First-principles data

PoSbBr (space group P3m1, trigonal), point defect $\mathrm{Ta_{Po}}$, substituted fraction x = 1/9
functional: r2SCAN+D3(BJ)
⟨d$_{NN}$⟩ (dopant site, 3-fold coordination): 2.546 angstrom
relative change in volume per atom: -0.722 %

CaMn$_3$V$_4$O$_{12}$ (space group Im-3, cubic), point defect $\mathrm{Se_{O}}$, substituted fraction x = 1/24
functional: DFT (r2SCAN)
⟨d$_{NN}$⟩ (dopant site, 3-fold coordination): 2.296 angstrom
relative change in volume per atom: 4.706 %

BiAs$_2$S$_4$ (space group P1, triclinic), point defect $\mathrm{Ge_{As}}$ (site 4 of 4), substituted fraction x = 1/8
functional: DFT (r2SCAN)
remark: doubtful: the result may have an error that comes from the set-up or the analysis
⟨d$_{NN}$⟩ (dopant site, 3-fold coordination): 2.473 angstrom

Ag2ZnCl4 (space group I-4), Se substituting for Cl, 12.5% Se
functional: DFT (r2SCAN)
remark: doubtful: the cells may differ in a second way, such as a distortion that only some of them made, so their differences needn't come from the stated change
⟨d$_{NN}$⟩ (dopant site, 3-fold coordination): 2.492 angstrom

NiAl3 (space group Pnma), Fe substituting for Al (3-fold site), 8.33% Fe
functional: DFT (PBEsol)
⟨d$_{NN}$⟩ (dopant site, 3-fold coordination): 2.388 angstrom
relative change in volume per atom: -4.956 %

γ-GaSe, point defect $\mathrm{Ta_{Se}}$ (site 1 of 2), 25% Ta substitution
functional: rev-vdW-DF2
⟨d$_{NN}$⟩ (dopant site, 3-fold coordination): 2.613 angstrom
relative change in volume per atom: -12.26 %

beta-As2Te3 (space group R-3m), Pd substituting for Te (3-fold site), 1 in 21
functional: r2SCAN+rVV10
⟨d$_{NN}$⟩ (dopant site, 3-fold coordination): 2.581 angstrom
relative change in volume per atom: -2.268 %

BaNi$_4$O$_8$ (space group R-3m, rhombohedral), point defect $\mathrm{B_{O}}$ (site 1 of 2), substituted fraction x = 1/16
functional: DFT (r2SCAN)
remark: doubtful: a label or description may not fit the structure that was computed
⟨d$_{NN}$⟩ (dopant site, 3-fold coordination): 1.382 angstrom

BaGe$_3$Se$_4$ (space group Pm, monoclinic), point defect $\mathrm{Te_{Se}}$ (site 4 of 4), substituted fraction x = 1/16
functional: DFT (PBEsol)
remark: doubtful: the cells may differ in a second way, such as a distortion that only some of them made, so their differences needn't come from the stated change
⟨d$_{NN}$⟩ (dopant site, 3-fold coordination): 2.811 angstrom
relative change in volume per atom: 2.091 %

KGdS$_2$ (space group R-3m, rhombohedral), point defect $\mathrm{N_{S}}$, 7.14% N substitution
functional: DFT (PBEsol)
remark: doubtful: the differences between the cells may be largely numerical noise or rounding
⟨d$_{NN}$⟩ (dopant site, 3-fold coordination): 2.247 angstrom

WSTe (space group F-43m, cubic), point defect $\mathrm{As_{S}}$, substituted fraction x = 1/16
functional: DFT (r2SCAN)
⟨d$_{NN}$⟩ (dopant site, 3-fold coordination): 2.500 angstrom

VSnSe$_4$, point defect $\mathrm{S_{Se}}$ (next to 2 Sn and 1 V) in a sheet, 4.17% S substitution
functional: DFT (r2SCAN)
⟨d$_{NN}$⟩ (dopant site, 3-fold coordination): 2.519 angstrom

SnNbVS$_6$ (space group P3m1, trigonal), point defect $\mathrm{P_{S}}$ (site 5 of 6), 4.17% P substitution
functional: r2SCAN+D3(BJ)
⟨d$_{NN}$⟩ (dopant site, 3-fold coordination): 2.466 angstrom

AlB2-type NbB$_2$ (space group P6/mmm, hexagonal), point defect $\mathrm{Br_{B}}$, 12.5% Br substitution
functional: DFT (r2SCAN)
⟨d$_{NN}$⟩ (dopant site, 3-fold coordination): 2.926 angstrom
relative change in volume per atom: 55.27 %

1T'-TaTe$_2$ (space group C2/m, monoclinic), point defect $\mathrm{P_{Te}}$ (site 2 of 3), substituted fraction x = 1/18
functional: r2SCAN+D3(BJ)
⟨d$_{NN}$⟩ (dopant site, 3-fold coordination): 2.500 angstrom

hexagonal GaTe, point defect $\mathrm{Si_{Te}}$, 25% Si substitution
functional: r2SCAN+D3(BJ)
⟨d$_{NN}$⟩ (dopant site, 3-fold coordination): 2.382 angstrom
relative change in volume per atom: -8.663 %

AuTeH (space group P-1, triclinic), point defect $\mathrm{Bi_{Te}}$, substituted fraction x = 1/12
functional: rVV10
⟨d$_{NN}$⟩ (dopant site, 3-fold coordination): 2.803 angstrom
relative change in volume per atom: 0.703 %

AlB2-type ZrB$_2$, point defect $\mathrm{Br_{B}}$, substituted fraction x = 1/16
functional: DFT (r2SCAN)
⟨d$_{NN}$⟩ (dopant site, 3-fold coordination): 2.671 angstrom
relative change in volume per atom: 9.044 %

Ge$_2$As$_2$Te$_5$ (space group P-3m1, trigonal), point defect $\mathrm{Cl_{Te}}$ (next to 3 As), 20% Cl substitution
functional: r2SCAN+rVV10
remark: doubtful: two programs disagree under rev-vdW-DF2
⟨d$_{NN}$⟩ (dopant site, 3-fold coordination): 2.860 angstrom

InCrS$_3$, point defect $\mathrm{Sb_{S}}$ (next to 1 Cr and 2 In) in a sheet, substituted fraction x = 1/12
functional: DFT (r2SCAN)
⟨d$_{NN}$⟩ (dopant site, 3-fold coordination): 2.812 angstrom

4H-NbSe2 (space group P-6m2), Si substituting for Se (site 4 of 4), 12.5% Si
functional: r2SCAN+D3(BJ)
⟨d$_{NN}$⟩ (dopant site, 3-fold coordination): 2.519 angstrom

ordered Sn$_{0.2}$Ge$_{0.8}$S$_{0.4}$Te$_{0.6}$ (space group Cm, monoclinic), point defect $\mathrm{O_{S}}$ (3-fold site), substituted fraction x = 1/6
functional: hybrid DFT (HSE06)
⟨d$_{NN}$⟩ (dopant site, 3-fold coordination): 1.976 angstrom

LaCuS$_2$ (space group P2$_1$/c, monoclinic), point defect $\mathrm{I_{S}}$ (3-fold site), substituted fraction x = 1/16
functional: DFT (r2SCAN)
remark: doubtful: the result may have an error that comes from the set-up or the analysis
⟨d$_{NN}$⟩ (dopant site, 3-fold coordination): 2.982 angstrom

ordered GeZr$_{0.5}$Ti$_{0.5}$O$_3$ (space group R3m, rhombohedral), point defect $\mathrm{Ga_{Ge}}$ (site 2 of 2), substituted fraction x = 1/6
functional: hybrid DFT (HSE06)
remark: doubtful: two programs disagree under PBEsol
⟨d$_{NN}$⟩ (dopant site, 3-fold coordination): 1.934 angstrom

ordered GeS$_{0.25}$Se$_{0.5}$Te$_{0.25}$ (space group Pm, monoclinic), point defect $\mathrm{Ga_{Ge}}$ (next to 2 Se and 1 Te), 12.5% Ga substitution
functional: rev-vdW-DF2
⟨d$_{NN}$⟩ (dopant site, 3-fold coordination): 2.826 angstrom
relative change in volume per atom: -1.741 %

ZrSn2S4Se2 (space group C2/m), As substituting for Se, 1 in 12
functional: r2SCAN+D3(BJ)
remark: doubtful: a label or description may not fit the structure that was computed
⟨d$_{NN}$⟩ (dopant site, 3-fold coordination): 2.621 angstrom

W$_2$SnS$_4$Se$_2$ (space group P1, triclinic), point defect $\mathrm{Cl_{S}}$ (site 4 of 4), substituted fraction x = 1/16
functional: r2SCAN+rVV10
remark: doubtful: the result may have an error that comes from the set-up or the analysis
⟨d$_{NN}$⟩ (dopant site, 3-fold coordination): 2.713 angstrom

Ba2Zn2O2SeTe (space group P3m1), I substituting for Se, 1 in 4
functional: DFT (r2SCAN)
⟨d$_{NN}$⟩ (dopant site, 3-fold coordination): 3.444 angstrom
relative change in volume per atom: 2.915 %

KH8N3 (space group C2221), P substituting for N (3-fold site), 1 in 18
functional: DFT (r2SCAN)
⟨d$_{NN}$⟩ (dopant site, 3-fold coordination): 1.736 angstrom
relative change in volume per atom: 5.428 %

GaS (space group R-3m), B substituting for S, 1 in 14
functional: r2SCAN+D3(BJ)
remark: doubtful
⟨d$_{NN}$⟩ (dopant site, 3-fold coordination): 2.023 angstrom

Ta$_2$CrS$_5$Se (space group Cm, monoclinic), point defect $\mathrm{Bi_{Se}}$, substituted fraction x = 1/4
functional: r2SCAN+D3(BJ)
remark: doubtful: a label or description may not fit the structure that was computed
⟨d$_{NN}$⟩ (dopant site, 3-fold coordination): 3.049 angstrom

InS (space group Pnnm, orthorhombic), point defect $\mathrm{C_{S}}$, 25% C substitution
functional: hybrid DFT (HSE06)
⟨d$_{NN}$⟩ (dopant site, 3-fold coordination): 2.085 angstrom
relative change in volume per atom: 4.362 %